harmonic transition-state theory on RPBE//rev-vdW-DF2 run on reaction Rh(acac)(CO)2* + O* → Rh(CO)2* + CH3C(O)2CHC(CH3)O* on Rh(111), acac: acetylacetonate (remark: a ligand is bound by another atom than usual; the saddle is only one stage's, and another may be higher; DFT didn't follow the whole path) finished: log10 of the backward rate constant in s⁻¹ (300 °C, per site at unit coverages) = 9.3
harmonic transition-state theory on RPBE//rev-vdW-DF2 run on decomposition of surface-bound CH3CH2OH to surface-bound CH3CHOH and H on Ru(0001) with 2.0 coadsorbed CH2CHCHCH2 per nm², in-plane cell area 1.02 nm² finished: log10 of the backward rate constant in s⁻¹ (300 °C, per site at unit coverages) = 6.8
harmonic transition-state theory on RPBE//rev-vdW-DF2 run on cleavage of Si2H6* into SiH3SiH2* and H* on NiSi(111) with Ni/Si termination and 1.9 preadsorbed EtCp per nm², in-plane cell area 1.54 nm² finished: log10 of the backward rate constant in s⁻¹ (300 °C, per site at unit coverages) = -0.3